formula  case  theory  remark  quadrupole coupling C_Q of ¹¹⁵In [MHz]
a-In-Zn-O (cation ratio In:Zn = 5:1)  In atom (bonded to 6 O; 3.86 Å from the defect) at an O vacancy (charge +2; the missing O was bonded to 3 In; nearest metals In at 2.2 Å, In at 2.4 Å, In at 2.7 Å, Zn at 2.9 Å and In at 3.4 Å)  HSE06 on r²SCAN geometries  such values missed their lab check, which had only other elements; a learned potential made the glass  205